First-principles data

At the dielectric-dependent r2SCAN hybrid on r2SCAN geometries level, the 90° Shockley partial in Si [Fd-3m] (Burgers vector 1/6⟨112⟩, line along ⟨110⟩, glide plane (111), core structure: glide set, with the single-period reconstruction, dipole array with cores 19 Å apart) (remark: the same calculation in HSE06 missed its lab check) shows a highest filled level above the bulk valence band (with a bulk gap of 1.14 eV) of 0.09 eV and a lowest empty level above the bulk valence band (with a bulk gap of 1.14 eV) of 0.96 eV.

According to r2SCAN on r2SCAN+rVV10 geometries, one Ne atom in amorphous silicon oxycarbide with 9% C and no H (modelled as Si42C10O64) (at one cell's lowest site, centred 3.09 Å from the nearest atom of the undisturbed glass, closest contact Ne to O 3.10 Å) (remark: not checked against measurements; the glass is a bond-switching model) has a solution energy (from the free gas, negative if bound) of -0.06 eV.

At the PBEsol on HSE06 geometries level, Si on Hf's site next to a vacancy of Hf in monoclinic HfO2 [P21/c] (charge -3, spin 1/2, about C1 symmetry, nucleus: Si with 4 O at 1.58 to 1.72 Å and 1 Hf at 2.84 Å, part of the defect, 3.41 Å from the atom with the most spin) (remark: the isotropic part lacks core polarization) shows an isotropic ²⁹Si hyperfine coupling a of 0.86 MHz and an axial ²⁹Si hyperfine coupling b (A∥ = a + 2b) of -0.31 MHz.

According to LDA on r2SCAN+rVV10 geometries, a free-standing (011) film of 8 cation layers cut from polar orthorhombic (Pca21) Hf0.5Zr0.5O2 (polar axis c, Hf and Zr in alternate planes, with 1 × (F⁻ added on the positive face and H⁺ added on the negative face) per 37 Å² cell) (remark: not checked against measurements; sensitive to the arrangement of H) has a vacuum level at the polarization's positive face minus that at its negative face of 2.32 eV.

According to r2SCAN, the 48 Zn atoms in amorphous In-Ga-Zn oxide (In:Ga:Zn = 1:1:4) (defect-free, quenched sample 1) (remark: not checked against measurements; a learned potential made the glass) has a standard deviation over atoms of the initial-state Zn 1s shift of 0.27 eV, a lowest initial-state Zn 1s binding-energy shift (relative to their mean) of -0.57 eV and a highest initial-state Zn 1s binding-energy shift (relative to their mean) of 1.12 eV.

According to HISS + transition-state theory with r2SCAN prefactors, O vacancy in amorphous In–Zn–O with a cation ratio In:Zn of 1:3 (153-atom sample no. 6) (remark: a learned potential made the glass; not checked against measurements; corrected for the glass's own relaxation) has a log10 of the defect's diffusivity in cm²/s (charge +2, at 100 °C) of -20.7, a log10 of the defect's diffusivity in cm²/s (charge +2, at 200 °C) of -16.3, a log10 of the defect's diffusivity in cm²/s (charge +2, at 300 °C) of -13.4 and a log10 of the defect's diffusivity in cm²/s (charge +2, at 400 °C) of -11.5.

At the r2SCAN level, an O atom (bonded to 1 In, 1 Ga and 1 Zn; 2.89 Å from the defect) at an O vacancy holding one H (charge +1; as H on metal; the missing O was bonded to 4 In; nearest metals In at 2.0 Å, In at 2.3 Å, In at 2.4 Å, In at 2.4 Å and In at 3.4 Å) in a-In–Ga–Zn–O with cation ratio In:Ga:Zn = 3:1:2 (remark: such values missed their lab check; a learned potential made the glass; the structure isn't a minimum in HSE06; includes a lasting rearrangement of the glass; the sign means little, as η is near 1) shows a quadrupole coupling C_Q of ¹⁷O of 2.63 MHz and a field-gradient asymmetry η of 0.95.

According to RPBE//r2SCAN+rVV10, the reaction Ba(acac)* + F* + Hacac(g) → Ba(acac)2* + HF(g) at a top Ba atom (originally bonded to 7 F) on (111) facet of BaF2 (1.48 nm² cell) (remark: not checked against measurements) has a reaction energy of the ligand's uptake of 1.13 eV.

At the optB86b-vdW on r2SCAN geometries level, Ti solute in cubic CoSi2 (cobalt disilicide) [Fm-3m] (rich limits set by the pure elements or spontaneous vacancies, ignoring other compounds) (remark: not checked against measurements) shows an equilibrium activation energy of diffusion as an interstitial, from its most stable site (Co-rich) of 3.06 eV and an equilibrium activation energy of diffusion as an interstitial, from its most stable site (Si-rich) of 3.06 eV.

According to r2SCAN-D4//ωB97X-D3(BJ), the gas-phase dissociative ionization e⁻ + Zn(EtCp)2 → Zn(EtCp) + EtCp⁺ + 2 e⁻ (remark: not checked against measurements; a ground state's spin is unsure) has a thermochemical threshold energy at 0 K of 10.14 eV.

According to r2SCAN, Co at the coincidence interface of Mo(110) with β-Si3N4(0001) (one solute atom per 1.05 nm², matched at 15:2 surface cells, rotated by 19.5°, Si3N4 strained by 3.6% and 1.5%) (remark: not checked against measurements; an idealized interface, with no sites tried inside the Si3N4; includes a transfer of charge that parted faces wouldn't have) has a free-surface segregation energy from a substitutional site in bulk Mo (negative if bound) (solute on the Si3N4 fracture surface) of -1.05 eV.

At the RPBE-D3//r2SCAN+rVV10 level, WCl5 adsorbed on hydroxylated rutile SnO2(110), with 4.7 terminal OH and 4.7 bridging OH per nm² (coverage 0.78 per nm², intact) (remark: not checked against measurements; the gap nearly closes, so it's sensitive to the cell and method; depends on the slab's thickness; a bond of the surface opens) shows an adsorption energy (negative if bound) of -2.09 eV.

At the PBEsol level, P42/nmc tetragonal ZrO2 containing 3.12% calcium and 6.25% niobium on the metal sites (stress-free, one quasi-random Zr29Nb2CaO64 cell) (remark: not checked against measurements) shows a computed band gap (counting any defect levels) of 3.45 eV.

According to rev-vdW-DF2, the reaction HCOOH* → HCOO* + H* on Ru(0001) precovered with 1.3 (EtCp) per nm² (1.59 nm² cell) has a O-H distance in the transition state (breaking bond) of 1.33 Å, a magnitude of the transition state's imaginary frequency (rigid slab) of 1038 cm-1, a net Bader charge on the adsorbate in the transition state of -0.41 e and a zero-point correction to the forward barrier of -0.17 eV.

According to ωB97M-V//ωB97X-D3(BJ), gaseous B(NH3) (name: ammineboron) (remark: the neutral has a lower form) has a change in the cation's energy on relaxing from the neutral's geometry of -0.10 eV.

According to transition-state theory on r2SCAN+rVV10, the reaction C2H3O2* + H2 → AcOH + H* at a full inhibitor layer of acetic acid (bound by AcOH + OH* → C2H3O2* + H2O; 5.6 per nm²) on native copper oxide modeled as Cu2O(100) with 5.6 bridging OH nm⁻² (1.43 nm² cell, gas at 10 Pa) (remark: this method missed its lab check on layers' densities and losses; a lower path may exist; the reference surface relaxed to a lower form) has a log10 of the net rate per site in s⁻¹, ignoring competing reactions (150 °C) of -6.4, a log10 of the net rate per site in s⁻¹, ignoring competing reactions (250 °C) of -4.7, a log10 of the net rate per site in s⁻¹, ignoring competing reactions (350 °C) of -3.6 and a log10 of the net rate per site in s⁻¹, ignoring competing reactions (450 °C) of -2.8.

According to rev-vdW-DF2 + harmonic transition-state theory, outward F diffusion at Si-terminated C54 TiSi2(111) (axes a < b < c, 1.5 F atoms/nm², from its most stable site up to 2.15 Å deep to that on the surface) (remark: not checked against measurements; the clean surface is partly reconstructed; almost no barrier, so only a formal rate) has a log10 of the rate constant in s⁻¹ (200 °C) of 12.6, a log10 of the rate constant in s⁻¹ (300 °C) of 12.7 and a log10 of the rate constant in s⁻¹ (400 °C) of 12.7.

At the LAK on r2SCAN geometries level, an O atom (bonded to 2 Ga and 1 Zn at 1.82 to 1.92 Å) in a-In–Ga–Zn–O with cation ratio In:Ga:Zn = 2:1:2 (defect-free, quenched sample 1) (remark: such values missed their lab check; a learned potential made the glass) shows a quadrupole coupling C_Q of ¹⁷O of 5.09 MHz.

According to r2SCAN on PBEsol geometries, atomic site-swapping disorder in hexagonal Ti5Si3 (pentatitanium trisilicide) [P6_3/mcm] (long-range order parameter 0.76, where 1 is ordered and 0 random) has a density of states at the Fermi level of 0.71 states/(eV atom) and an energy above the perfect crystal of 0.247 eV/atom.

At the LAK on r2SCAN geometries level, an O atom (bonded to 1 In, 1 Ga and 2 Zn; 3.49 Å from the defect) at interstitial H (charge +1; as a hydroxyl; nearest metals Zn at 2.3 Å, Zn at 2.5 Å, In at 2.7 Å, Ga at 2.9 Å and Ga at 3.0 Å) in a-In–Ga–Zn–O with cation ratio In:Ga:Zn = 2:2:1 (remark: such values missed their lab check; a learned potential made the glass; includes a lasting rearrangement of the glass) shows a quadrupole coupling C_Q of ¹⁷O of -2.21 MHz.

At the r2SCAN+SOC + Boltzmann transport with a constant mean free path level, Heusler Ni2TiGa [Fm-3m] (r2SCAN structure) (remark: not checked against measurements; the lattice has imaginary phonons at 295 K in one or more functionals) shows a transverse orbital magnetoresistance Δρ/ρ (averaged over three axes, with field times mean free path at 100 T nm) of 1.2 %, a transverse orbital magnetoresistance Δρ/ρ (averaged over three axes, with field times mean free path at 1000 T nm) of 35 %, a longitudinal orbital magnetoresistance Δρ/ρ (averaged over three axes, with field times mean free path at 100 T nm) of 0.76 % and a longitudinal orbital magnetoresistance Δρ/ρ (averaged over three axes, with field times mean free path at 1000 T nm) of 13 %.

According to HSE06-D3(BJ) on r2SCAN+rVV10 geometries, a stack of two antiparallel HfSe2 monolayers slipping from the AbC AcB to the AbC BaC stacking sequence (under a vertical pressure of 2 GPa, sites lettered from the bottom, anions in capitals) (remark: not checked against measurements) has a change in the electrostatic potential step (vacuum above minus below) of -136.1 mV and a switchable 2D polarization (half the magnitude of the change in the vertical dipole per area) of 0.603 pC/m.

According to B3LYP-D4/C-PCM, aqueous-phase scission of the silicon–oxygen bond in Si(OH)3-OSi(OH)3 (a molecular model for SiO2) by HCl (3 further explicit waters, etchant at 1 mol/L, its parts already together, associative path) (remark: this method missed its lab check) has a Gibbs energy rise at 25 °C (between the two points that set ωB97M-V's barrier) of 102.6 kJ/mol.

At the r2SCAN+rVV10//rev-vdW-DF2 level, AlHF2 adsorbed on Al/Rh-terminated RhAl(110) (remark: the same calculation in rev-vdW-DF2 missed its lab check on binding energies) shows a harmonic free energy of adsorption at 10 Pa (200 °C) of -1.75 eV, a harmonic free energy of adsorption at 10 Pa (300 °C) of -1.50 eV and a harmonic free energy of adsorption at 10 Pa (400 °C) of -1.24 eV.

At the harmonic transition-state theory on rev-vdW-DF2 level, the reaction RuCl4* → RuCl3* + Cl* on Al-terminated RuAl(100) (remark: this method missed its lab check on barriers) shows a log10 of the forward rate constant in s⁻¹ (200 °C) of 7.6, a log10 of the forward rate constant in s⁻¹ (300 °C) of 8.6, a log10 of the forward rate constant in s⁻¹ (400 °C) of 9.2 and a log10 of the reaction probability per collision from the gas (300 °C) of 0.0.

According to r2SCAN-D4//ωB97X-D3(BJ), dissociative electron ionisation of an isolated GeF(NH2)3 molecule into GeF(NH2)2⁺, neutral NH2 and 2 outgoing electrons (remark: not checked against measurements) has a thermochemical threshold energy at 0 K of 10.72 eV.

According to TASK on r2SCAN geometries, Ti-substituted InGaZnO4 (R3m, 11.1% of the Zn sublattice, 1.4×10²¹ cm⁻³) (crystal with Ga and Zn in separate layers, periodic array of neutral dopants, at the undoped r2SCAN lattice, no spin-orbit coupling) (remark: not checked against measurements) has a Fermi level above the conduction band edge (undoped host with as many electrons in jellium) of 1.261 eV.

At the HSE06 ΔSCF on r2SCAN+rVV10 geometries level, an N atom (in C9H24HfN3; bonded to 2 C and Hf; accepting an H bond from O) of the adsorbed product of the step O-H* + Hf(NEtMe)4 → O-Hf(NEtMe)3* + HNEtMe on SiO2 (amorphous, 4.1 surface OH per nm²) (coverage 0.69 per nm²) (remark: its lab check passed, but had no case like this; one small patch, and a learned potential made the glass; the surface is metastable, as it has a lower form; the product may have lower forms) shows a core-level N 1s binding energy (from the vacuum level of the adsorbate-free surface, calibrated to one measured line) of 403.73 eV.

At the transition-state theory on optB88-vdW//r2SCAN+rVV10 level, the reaction [C4H10O3P]* + MoO2Cl2 → Cl* + [C4H10O3P]MoO2Cl* at a full inhibitor layer of butylphosphonic acid (bound by BuPO3H2 → PC4H10O3* + ½ H2; 5.4 per nm²), less one molecule per cell, on bare Cu(111) surface (1.48 nm² cell, gas at 10 Pa) (remark: not checked against measurements; from a constrained structure, not a true saddle; the reference layer relaxed to a lower form; the top may be a constrained point on the way into the layer; with estimated vibrations) shows a Arrhenius activation energy of the reaction from the adsorbed state (400 °C) of 0.53 eV, a log10 of the rate constant of the reaction from the adsorbed state in s⁻¹ (400 °C) of 8.2, a log10 of the reverse rate constant in s⁻¹ (400 °C) of 5.9 and a log10 of the forward rate per site in s⁻¹, ignoring the reverse reaction (400 °C) of -1.2.

According to r2SCAN with semicore states, an In atom (bonded to 5 O at 2.02 to 2.17 Å) in amorphous In-Ga-Zn oxide (In:Ga:Zn = 2:1:1) (defect-free, quenched sample 2) (remark: such values missed their lab check, which had only other elements; a learned potential made the glass) has a quadrupole coupling C_Q of ¹¹⁵In of -276 MHz.

At the r2SCAN level, a substitutional Co impurity at the Mg site in B1 magnesia (in its lowest form at each charge) (remark: the supercell may bias an open shell's anisotropy; not checked against measurements) shows an isotropic principal value of the elastic dipole (positive if it expands the crystal) (charge -1, Fermi level at the valence band top) of 3.3 eV.

At the r2SCAN level, a Ga atom (with a share of the trapped electrons; neighbours O at 1.83, 1.88 and 1.94 Å; nearest metal Ga at 2.48 Å; 1.69 Å from the defect) at an O vacancy (charge 0; the missing O was bonded to 1 In and 2 Ga; nearest metals Ga at 1.4 Å, Ga at 1.7 Å, In at 2.3 Å, Ga at 3.5 Å and Zn at 3.6 Å) in amorphous In-Ga-Zn oxide (In:Ga:Zn = 2:3:1) (remark: such values missed their lab check; a learned potential made the glass) shows a quadrupole coupling C_Q of ⁷¹Ga of -20.8 MHz and a field-gradient asymmetry η of 0.52.